Relaxed structures from a DFT study of randomly placed V atoms on Al sites in RuAl (Pm-3m); 2.8 per 100 lattice sites, or 6% of the Al sites

They can include metastable forms, forms that only their symmetry keeps from distorting, and reference structures, such as a clean host or a free molecule. Many lattices were held, and may come from another functional. Learned potentials proposed many of the starting structures, and made any amorphous part.

A periodic cell (100 Al, 106 Ru and 6 V atoms), relaxed in PBEsol with the lattice free:
212
Lattice="-0.0018 -11.9037 5.9572 2.9746 -5.9526 -11.9168 14.8839 2.979 2.9804" pbc="T T T"
Ru 2.974 -5.95 -11.907
Al 4.461 -7.439 -10.434
Ru 2.981 -8.92 -8.931
Ru 5.935 -8.917 -8.913
Ru 2.988 -5.966 -8.919
Ru 5.95 -5.96 -8.922
Ru 8.932 -5.937 -8.926
Ru 11.899 -5.941 -8.933
Al 4.455 -13.399 -7.456
Al 4.455 -10.423 -7.452
Al 7.442 -10.418 -7.451
V 4.462 -7.444 -7.48
Al 10.415 -7.435 -7.453
Al 4.459 -4.456 -7.453
V 10.436 -4.448 -7.459
Al 7.443 -7.44 -7.448
Al 13.392 -7.441 -7.447
Al 7.442 -4.459 -7.45
Al 13.403 -4.464 -7.447
Al 16.367 -4.459 -7.446
Ru 2.975 -14.88 -5.959
Ru 5.953 -14.87 -5.962
Ru 2.982 -11.898 -5.958
Ru 5.957 -11.881 -5.951
Ru 8.923 -11.898 -5.952
Ru 11.897 -11.909 -5.961
Ru 2.997 -8.911 -5.975
Ru 11.889 -8.918 -5.962
Ru 14.881 -8.927 -5.959
Ru 2.982 -5.951 -5.959
Ru 5.951 -5.972 -5.96
Ru 8.921 -5.954 -5.957
Ru 14.883 -5.955 -5.958
Ru 11.887 -5.941 -5.971
Ru 5.952 -2.991 -5.957
Ru 8.938 -2.992 -5.971
Ru 11.905 -2.988 -5.966
Ru 5.968 -8.924 -5.944
Ru 8.893 -8.924 -5.927
Ru 2.96 -2.996 -5.946
Ru 14.882 -2.973 -5.95
Al 4.464 -16.363 -4.469
Al 7.444 -16.356 -4.473
Al 4.461 -13.393 -4.469
Al 7.428 -13.394 -4.471
Al 10.419 -13.39 -4.469
Al 13.399 -13.375 -4.47
V 7.456 -10.471 -4.454
Al 4.457 -10.412 -4.469
Al 10.426 -10.416 -4.469
Al 13.387 -10.41 -4.469
Al 16.373 -10.411 -4.47
Al 4.456 -7.439 -4.47
V 7.428 -7.421 -4.452
Al 10.417 -7.439 -4.468
Al 13.397 -7.445 -4.461
Al 16.369 -7.438 -4.466
V 1.47 -4.452 -4.45
Al 4.464 -4.462 -4.468
Al 10.415 -4.462 -4.468
Al 13.393 -4.473 -4.472
Al 16.367 -4.462 -4.468
Al 7.443 -4.449 -4.461
Al 10.425 -1.494 -4.472
Al 13.403 -1.481 -4.461
Al 16.369 -1.485 -4.47
Ru 2.973 -14.888 -2.976
Ru 5.956 -14.878 -2.98
Ru 8.937 -14.877 -2.976
Ru 11.896 -14.89 -2.973
Ru 14.871 -14.873 -2.979
Ru 2.983 -11.904 -2.979
Ru 5.958 -11.886 -2.987
Ru 8.919 -11.896 -2.988
Ru 11.898 -11.911 -2.979
Ru 14.88 -11.896 -2.981
Ru 2.988 -8.92 -2.984
Ru 5.982 -8.925 -3.016
Ru 8.903 -8.929 -3.004
Ru 11.891 -8.925 -2.976
Ru 14.883 -8.928 -2.977
Ru 5.953 -5.963 -2.993
Ru 8.916 -5.963 -2.995
Ru 2.972 -5.938 -2.992
Ru 11.898 -5.948 -2.986
Ru 14.89 -5.946 -2.977
Ru 2.967 -2.983 -2.987
Ru 5.942 -2.972 -2.976
Ru 8.93 -2.97 -2.983
Ru 11.915 -2.977 -2.988
Ru 14.9 -2.963 -2.965
Al 4.461 -13.397 -1.488
Al 7.435 -13.394 -1.485
Al 10.424 -13.395 -1.482
Al 13.397 -13.386 -1.488
Al 16.361 -13.383 -1.494
Al 1.488 -10.418 -1.493
Al 4.46 -10.417 -1.484
Al 7.44 -10.415 -1.48
Al 10.418 -10.422 -1.484
Al 13.389 -10.417 -1.491
Al 16.373 -10.412 -1.486
Al 1.49 -7.443 -1.492
Al 4.463 -7.443 -1.481
Al 7.44 -7.44 -1.483
Al 10.419 -7.431 -1.49
Al 13.395 -7.435 -1.492
Al 16.37 -7.441 -1.482
Al 1.485 -4.46 -1.482
Al 4.459 -4.454 -1.48
Al 7.44 -4.458 -1.49
Al 10.424 -4.452 -1.485
Al 13.397 -4.463 -1.494
Al 16.374 -4.464 -1.488
Al 1.488 -1.482 -1.482
Al 4.468 -1.481 -1.477
Al 7.441 -1.49 -1.485
Al 10.423 -1.489 -1.491
Al 13.387 -1.483 -1.491
Ru 2.973 -11.911 -0.001
Ru 5.948 -11.905 0
Ru 8.927 -11.913 0
Ru 11.908 -11.911 0.002
Ru 14.88 -11.9 0.006
Ru 2.973 -8.928 0
Ru 5.95 -8.927 -0.006
Ru 8.932 -8.927 -0.007
Ru 11.901 -8.924 -0.006
Ru 14.88 -8.926 0
Ru 5.953 -5.95 -0.01
Ru 2.971 -5.948 -0.006
Ru 8.928 -5.946 -0.009
Ru 11.907 -5.946 -0.003
Ru 14.884 -5.943 0
Ru 2.975 -2.977 0.005
Ru 5.952 -2.969 0.005
Ru 8.93 -2.966 0.001
Ru 11.918 -2.977 0.002
Ru 14.891 -2.963 -0.006
Ru 2.986 0.002 0.012
Ru 5.963 0.015 0
Ru 8.923 0.009 -0.002
Ru 11.909 0.003 0.002
Ru 14.892 -0.006 -0.008
Al 1.485 -13.385 1.49
Al 4.459 -13.401 1.481
Al 7.431 -13.388 1.49
Al 1.488 -10.42 1.488
Al 4.461 -10.418 1.486
Al 7.44 -10.416 1.481
Al 10.416 -10.419 1.482
Al 13.385 -10.406 1.483
Al 16.37 -10.412 1.486
Al 1.486 -7.437 1.488
Al 4.459 -7.431 1.483
Al 7.441 -7.44 1.482
Al 10.421 -7.432 1.477
Al 13.394 -7.437 1.487
Al 1.485 -4.466 1.489
Al 4.47 -4.469 1.487
Al 7.439 -4.461 1.49
Al 10.416 -4.462 1.488
Al 13.392 -4.472 1.497
Al 4.459 -1.498 1.493
Al 7.439 -1.488 1.495
Al 10.43 -1.497 1.488
Al 13.393 -1.484 1.495
Al 10.422 1.491 1.49
Al 13.387 1.5 1.502
Ru 2.983 -11.912 2.978
Ru 5.957 -11.892 2.99
Ru 8.921 -11.894 2.989
Ru 11.904 -11.9 2.977
Ru 14.89 -11.906 2.989
Ru 2.978 -8.928 2.975
Ru 5.961 -8.937 2.988
Ru 8.922 -8.939 2.985
Ru 11.897 -8.924 2.976
Ru 14.879 -8.932 2.977
Ru 5.955 -5.959 2.986
Ru 8.931 -5.959 2.975
Ru 11.903 -5.951 2.982
Ru 14.883 -5.952 2.982
Ru 2.973 -5.943 2.984
Ru 5.946 -2.971 2.994
Ru 8.929 -2.967 2.981
Ru 11.906 -2.98 2.98
Ru 14.881 -2.976 2.972
Ru 11.899 0.001 2.98
Ru 14.88 0.005 2.98
Al 1.488 -10.421 4.471
Al 4.46 -10.41 4.471
V 7.442 -10.418 4.454
Al 10.42 -10.416 4.471
Al 13.389 -10.408 4.47
Al 4.458 -7.436 4.463
Al 7.45 -7.445 4.46
Al 10.418 -7.438 4.469
Al 13.393 -7.444 4.469
Al 7.444 -4.464 4.464
Al 10.41 -4.462 4.47
Al 13.395 -4.463 4.469
Al 13.387 -1.491 4.46
Ru 5.963 -8.926 5.947
Ru 8.922 -8.935 5.952
Ru 11.897 -8.924 5.959
Ru 14.882 -8.932 5.959
Ru 14.883 -5.954 5.955
Ru 11.907 -5.947 5.955
Ru 14.881 -2.967 5.956
Al 7.44 -10.41 7.445
Al 13.394 -7.437 7.449

A periodic cell (100 Al, 106 Ru and 6 V atoms), relaxed in PBEsol with the lattice free:
212
Lattice="-2.977 5.9589 -11.9076 2.9767 -11.9156 -5.9528 -14.8781 -2.9771 -0.0006" pbc="T T T"
Ru -0.008 -5.95 -17.85
Al -4.461 -7.45 -16.367
Al -13.387 -7.448 -16.369
Al -10.418 -7.449 -16.371
Al -7.436 -7.445 -16.372
Al -7.439 -4.462 -16.377
Al -4.462 -4.46 -16.378
V -1.485 -4.467 -16.372
Ru -11.901 -8.943 -14.885
Ru -8.919 -8.933 -14.875
Ru -14.884 -5.963 -14.895
Ru -11.9 -5.951 -14.886
Ru -8.92 -5.963 -14.877
Ru -5.956 -5.968 -14.866
Ru -2.973 -5.948 -14.884
Ru -0.009 -5.949 -14.884
Ru -14.878 -2.982 -14.883
Ru -11.904 -2.973 -14.884
Ru -8.928 -2.978 -14.887
Ru -5.947 -2.979 -14.887
Ru -2.967 -2.988 -14.895
Al -13.382 -10.427 -13.389
Al -10.417 -10.425 -13.393
Al -4.466 -7.454 -13.392
Al -1.487 -7.454 -13.398
Al -13.378 -7.44 -13.403
Al -10.418 -7.448 -13.397
V -7.449 -7.449 -13.407
Al -13.383 -4.461 -13.386
Al -10.415 -4.463 -13.394
Al -7.443 -4.456 -13.404
Al -4.468 -4.464 -13.401
Al -1.487 -4.466 -13.399
Al -16.371 -1.492 -13.395
Al -13.391 -1.49 -13.391
Al -10.413 -1.491 -13.39
Al -7.44 -1.492 -13.392
Al -4.471 -1.491 -13.387
Al -1.489 -1.492 -13.392
Al -7.44 1.489 -13.392
Al -4.463 1.491 -13.392
Ru -11.9 -8.942 -11.906
Ru -8.912 -8.931 -11.919
Ru -5.95 -8.931 -11.907
Ru -2.982 -8.917 -11.877
Ru -0.007 -8.93 -11.898
Ru -14.876 -5.964 -11.917
Ru -11.895 -5.956 -11.909
Ru -8.909 -5.968 -11.922
Ru -5.947 -5.973 -11.909
Ru -2.981 -5.986 -11.886
Ru -0.013 -5.965 -11.907
Ru -14.882 -2.978 -11.899
Ru -11.903 -2.974 -11.899
Ru -8.93 -2.984 -11.899
Ru -5.952 -2.994 -11.899
Ru -2.979 -2.993 -11.918
Ru -14.882 0 -11.906
Ru -11.904 0.003 -11.903
Ru -8.926 0.001 -11.901
Ru -5.949 0 -11.899
Ru -2.976 -0.002 -11.906
Ru -14.886 2.982 -11.912
Ru -11.907 2.985 -11.904
Ru -8.925 2.985 -11.903
Ru -5.952 2.989 -11.908
Ru -2.975 2.991 -11.912
Al -13.387 -10.419 -10.413
Al -10.42 -10.428 -10.408
Al -7.443 -10.417 -10.406
Al -4.456 -10.435 -10.409
V -4.495 -7.453 -10.414
Al -13.387 -7.441 -10.422
Al -10.418 -7.446 -10.419
Al -7.444 -7.443 -10.416
V -1.447 -7.443 -10.422
Al -13.392 -4.473 -10.422
Al -10.418 -4.473 -10.422
Al -7.441 -4.466 -10.418
Al -4.453 -4.464 -10.422
Al -1.488 -4.462 -10.422
Al -13.392 -1.486 -10.42
Al -10.414 -1.485 -10.419
Al -7.44 -1.492 -10.419
Al -4.461 -1.495 -10.419
Al -1.498 -1.505 -10.427
Al -16.371 1.494 -10.422
Al -13.401 1.488 -10.428
Al -10.416 1.501 -10.432
Al -7.433 1.491 -10.424
Al -4.454 1.5 -10.422
Al -1.493 1.492 -10.419
Al -4.466 4.464 -10.412
Ru -2.975 -8.91 -8.958
Ru -2.978 -5.983 -8.961
Ru -11.911 -11.918 -8.927
Ru -8.928 -11.915 -8.935
Ru -5.952 -11.906 -8.933
Ru -11.909 -8.931 -8.93
Ru -8.922 -8.931 -8.934
Ru -5.934 -8.925 -8.942
Ru -0.008 -8.927 -8.928
Ru -5.936 -5.956 -8.944
Ru -0.014 -5.961 -8.939
Ru -11.902 -5.947 -8.931
Ru -8.921 -5.948 -8.936
Ru -14.869 -2.971 -8.923
Ru -11.909 -2.964 -8.922
Ru -8.923 -2.966 -8.92
Ru -5.961 -2.974 -8.919
Ru -2.981 -2.991 -8.927
Ru -0.002 -2.98 -8.93
Ru -14.869 -0.009 -8.921
Ru -11.911 -0.002 -8.925
Ru -8.925 0.001 -8.926
Ru -5.96 -0.01 -8.922
Ru -2.974 -0.003 -8.934
Ru -8.939 2.983 -8.914
Ru -5.958 2.976 -8.919
Ru -2.968 2.987 -8.924
Al -10.412 -10.419 -7.452
Al -10.412 -13.404 -7.445
Al -13.386 -10.42 -7.443
Al -7.448 -10.431 -7.436
Al -4.462 -10.434 -7.435
Al -1.484 -10.43 -7.438
Al 1.495 -10.435 -7.437
Al -13.381 -7.436 -7.433
Al -10.415 -7.438 -7.446
Al -7.44 -7.442 -7.442
Al -4.463 -7.443 -7.441
Al -1.495 -7.44 -7.447
Al -13.39 -4.469 -7.443
Al -10.415 -4.467 -7.442
Al -7.449 -4.46 -7.436
Al -4.465 -4.463 -7.439
Al -1.487 -4.46 -7.438
V -13.397 -1.49 -7.443
Al -10.414 -1.482 -7.442
V -7.433 -1.486 -7.442
Al -4.458 -1.487 -7.441
Al -1.491 -1.494 -7.443
Al -10.423 1.484 -7.449
Al -7.442 1.486 -7.448
Al -4.46 1.49 -7.449
Al -1.488 1.48 -7.449
Ru -8.937 -11.916 -5.951
Ru -11.902 -8.939 -5.954
Ru -8.931 -8.931 -5.957
Ru -5.951 -8.933 -5.966
Ru -2.969 -8.935 -5.969
Ru 0.011 -8.943 -5.953
Ru -8.928 -5.95 -5.951
Ru -2.975 -5.956 -5.965
Ru 0 -5.962 -5.962
Ru -5.95 -5.949 -5.961
Ru -14.869 -2.969 -5.964
Ru -11.904 -2.968 -5.962
Ru -8.926 -2.962 -5.96
Ru -5.962 -2.966 -5.961
Ru -2.983 -2.979 -5.951
Ru -14.874 -0.011 -5.963
Ru -11.911 -0.001 -5.964
Ru -8.923 0.009 -5.962
Ru -5.959 0.004 -5.966
Ru -2.976 0.008 -5.953
Ru -11.909 -11.925 -5.943
Ru -5.95 -11.917 -5.944
Ru -2.966 -11.916 -5.944
Ru 0.012 -11.907 -5.938
Ru -11.9 -5.946 -5.949
Ru -0.001 -2.971 -5.949
Al -10.412 -10.421 -4.467
Al -7.445 -10.416 -4.475
Al -13.392 -7.447 -4.468
Al -10.415 -7.448 -4.466
Al -7.437 -7.444 -4.472
Al -4.46 -7.45 -4.47
Al -1.489 -7.447 -4.47
Al 1.488 -7.445 -4.467
Al -13.39 -4.466 -4.462
Al -10.412 -4.475 -4.451
Al -7.441 -4.469 -4.465
Al -4.457 -4.476 -4.461
Al -1.487 -4.473 -4.467
Al -13.392 -1.487 -4.464
Al -10.416 -1.479 -4.463
Al -7.44 -1.479 -4.465
Al -4.463 -1.484 -4.464
Al -1.499 -1.491 -4.458
Al -4.454 1.491 -4.458
Al -1.489 1.487 -4.463
Ru -11.902 -5.963 -2.977
Ru -8.923 -5.96 -2.972
Ru -5.951 -5.961 -2.975
Ru -2.974 -5.962 -2.973
Ru -0.002 -5.968 -2.976
Ru -14.877 -2.978 -2.979
Ru -11.901 -2.977 -2.983
Ru -8.924 -2.976 -2.983
Ru -5.954 -2.98 -2.986
Ru -2.978 -2.982 -2.976
Ru -0.001 -2.982 -2.979
Ru -5.948 0.011 -2.979
Ru -2.975 0.005 -2.969
Al -13.383 -4.471 -1.498
Al -10.414 -4.467 -1.489
Al -7.437 -4.464 -1.485
Al -10.417 -1.484 -1.491
Al -7.439 -1.483 -1.491
Al -4.47 -1.492 -1.494
Al -1.488 -1.49 -1.49

A periodic cell (100 Al, 106 Ru and 6 V atoms), relaxed in PBEsol with the lattice free:
212
Lattice="0 -5.9526 11.8976 -8.9341 8.9363 5.9525 -11.9134 -8.9365 -2.9783" pbc="T T T"
Al -13.399 -7.443 -1.491
Al -10.428 -7.45 -1.485
Ru -11.916 -8.933 0.008
Ru -14.893 -5.954 -0.002
Ru -11.908 -5.958 0.001
Ru -8.923 -5.947 -0.018
Ru -8.925 -2.99 -0.015
Ru -5.963 -2.988 -0.016
Al -13.405 -7.442 1.484
Al -10.422 -7.446 1.488
Al -16.381 -4.463 1.486
Al -13.404 -4.466 1.485
Al -10.425 -4.465 1.49
Al -7.445 -4.467 1.488
Al -4.464 -4.47 1.489
Al -13.4 -1.49 1.486
Al -10.433 -1.478 1.491
Al -7.448 -1.488 1.489
Al -4.457 -1.483 1.495
Al -1.486 -1.484 1.489
Al -4.465 1.491 1.489
Ru -11.928 -8.945 2.988
Ru -8.943 -8.936 2.978
Ru -14.898 -5.963 2.977
Ru -11.916 -5.963 2.978
Ru -8.935 -5.956 2.97
Ru -5.957 -5.96 2.967
Ru -17.874 -2.965 2.972
Ru -14.893 -2.968 2.974
Ru -11.916 -2.976 2.978
Ru -8.934 -2.973 2.971
Ru -5.955 -2.976 2.963
Ru -2.975 -2.976 2.977
Ru -20.841 0 2.976
Ru -17.859 0.013 2.967
Ru -14.9 0.018 2.963
Ru -11.923 0.006 2.985
Ru -8.936 0.002 2.982
Ru -5.956 0 2.973
Ru -2.976 0.003 2.986
Ru -8.935 2.98 2.974
Ru -5.959 2.984 2.975
Al -10.425 -10.426 4.447
Al -10.423 -4.459 4.443
Al -7.439 -4.474 4.448
Al -4.471 -4.466 4.442
V -13.409 -10.434 4.452
Al -13.403 -7.444 4.462
Al -10.423 -7.441 4.457
Al -7.45 -7.45 4.46
Al -16.388 -4.457 4.452
Al -13.409 -4.47 4.45
Al -19.368 -1.492 4.474
Al -16.378 -1.49 4.468
Al -13.399 -1.495 4.47
Al -10.424 -1.489 4.459
Al -7.442 -1.491 4.459
Al -4.471 -1.489 4.46
Al -1.491 -1.488 4.463
Al -16.379 1.492 4.461
Al -13.404 1.496 4.46
Al -10.426 1.493 4.46
Al -7.442 1.497 4.456
Al -4.475 1.497 4.456
Al -13.388 4.469 4.473
Al -10.424 4.466 4.464
Al -7.448 4.473 4.463
Ru -11.916 -11.896 5.935
Ru -14.878 -8.935 5.944
Ru -11.924 -8.932 5.944
Ru -17.869 -2.975 5.949
Ru -14.885 -2.986 5.947
Ru -5.959 -2.986 5.944
Ru -17.867 0.007 5.943
Ru -14.883 0.008 5.942
Ru -5.957 0.001 5.948
Ru -14.897 2.99 5.936
Ru -5.958 2.984 5.949
Ru -8.938 -8.926 5.962
Ru -14.884 -5.971 5.957
Ru -11.919 -5.961 5.955
Ru -8.931 -5.955 5.954
Ru -5.965 -5.963 5.957
Ru -11.901 -2.978 5.959
Ru -8.942 -2.975 5.957
Ru -2.973 -2.968 5.956
Ru -0.01 -2.969 5.956
Ru -11.902 -0.009 5.959
Ru -8.941 -0.009 5.959
Ru -2.972 -0.008 5.965
Ru -11.916 2.971 5.953
Ru -8.934 2.974 5.952
Ru -11.914 5.958 5.956
Ru -8.936 5.957 5.953
Al -13.395 -10.421 7.433
Al -10.425 -10.421 7.433
Al -16.388 -7.44 7.442
V -13.41 -7.437 7.438
Al -10.421 -7.434 7.434
V -7.439 -7.425 7.422
Al -4.458 -7.439 7.429
Al -16.379 -4.461 7.437
Al -13.405 -4.467 7.438
Al -10.421 -4.469 7.436
Al -7.444 -4.468 7.438
Al -4.47 -4.464 7.435
Al -1.489 -4.468 7.438
Al -19.358 -1.487 7.436
Al -16.379 -1.487 7.44
Al -13.404 -1.491 7.437
V -10.418 -1.491 7.437
Al -7.441 -1.489 7.437
Al -4.48 -1.497 7.431
Al -16.379 1.484 7.441
Al -13.4 1.482 7.444
Al -10.42 1.491 7.438
Al -7.438 1.491 7.438
Al -4.472 1.49 7.435
Al -10.424 4.466 7.441
Al -7.446 4.469 7.442
Ru -11.899 -11.906 8.915
Ru -8.922 -11.907 8.922
Ru -14.88 -8.923 8.903
Ru -11.911 -8.922 8.903
Ru -8.925 -8.938 8.925
Ru -5.97 -8.939 8.923
Ru -17.861 -5.952 8.933
Ru -14.884 -5.964 8.92
Ru -11.916 -5.955 8.912
Ru -8.928 -5.964 8.913
Ru -5.966 -5.975 8.912
Ru -2.985 -5.944 8.924
Ru -17.876 -2.979 8.928
Ru -14.887 -2.984 8.933
Ru -11.9 -2.976 8.912
Ru -8.941 -2.977 8.915
Ru -5.955 -2.988 8.926
Ru -2.968 -2.96 8.914
Ru -14.884 0 8.931
Ru -11.901 -0.01 8.914
Ru -8.94 -0.008 8.916
Ru -5.951 0.003 8.925
Ru -11.912 2.972 8.925
Ru -8.93 2.972 8.925
Ru -5.944 2.979 8.924
Ru -8.936 5.956 8.934
Al -13.398 -10.422 10.411
Al -10.431 -10.424 10.42
V -7.444 -10.42 10.421
Al -16.381 -7.444 10.409
Al -13.392 -7.45 10.399
Al -10.424 -7.439 10.409
Al -7.448 -7.444 10.406
Al -4.461 -7.443 10.411
Al -19.36 -4.465 10.409
Al -16.387 -4.453 10.42
Al -13.405 -4.47 10.416
Al -10.423 -4.459 10.425
Al -7.438 -4.472 10.421
Al -4.466 -4.465 10.426
Al -1.487 -4.465 10.413
Al -16.38 -1.486 10.408
Al -13.396 -1.489 10.403
Al -10.422 -1.49 10.413
Al -7.44 -1.488 10.41
Al -4.471 -1.487 10.41
Al -13.406 1.496 10.417
Al -10.425 1.495 10.416
Al -7.437 1.498 10.42
Al -10.424 4.466 10.411
Al -7.435 4.461 10.409
Ru -14.891 -8.924 11.887
Ru -11.907 -8.929 11.891
Ru -11.918 -5.956 11.889
Ru -8.935 -5.962 11.893
Ru -5.953 -5.966 11.894
Ru -2.978 -5.951 11.899
Ru -17.862 -5.945 11.905
Ru -14.9 -5.945 11.9
Ru -17.87 -2.981 11.917
Ru -14.902 -2.98 11.915
Ru -11.919 -2.973 11.892
Ru -8.932 -2.975 11.894
Ru -5.955 -2.973 11.9
Ru -2.973 -2.966 11.893
Ru -14.901 0.01 11.915
Ru -11.917 0.002 11.891
Ru -8.935 0.004 11.89
Ru -5.95 0.003 11.901
Ru -11.921 2.994 11.898
Ru -8.934 2.988 11.899
Al -16.378 -7.444 13.382
Al -19.363 -4.474 13.385
V -16.381 -4.479 13.378
Al -13.395 -4.466 13.375
Al -10.425 -4.462 13.383
Al -7.446 -4.466 13.381
Al -16.385 -1.481 13.385
Al -13.398 -1.484 13.381
Al -10.428 -1.485 13.386
Al -7.449 -1.482 13.382
Al -4.469 -1.488 13.39
Al -10.426 1.493 13.384
Al -7.453 1.489 13.38
Ru -14.908 -2.967 14.873
Ru -11.925 -2.974 14.873
Ru -11.924 0.004 14.873
Ru -8.937 0.005 14.874
Ru -5.957 0.013 14.875
Ru -8.93 2.987 14.873
Al -10.426 1.498 16.359
Al -7.451 1.495 16.362
